According to r²SCAN, CoCuSn₄ (P4/mmm, no. 123) has an atomic volume of 20.6 Å3/atom.